optB86b-vdW predicts that BaMgAu2Ga (I-4m2) has an electronic density of states near the Fermi level (within about 0.4 eV) of 0.531 states/eV per atom.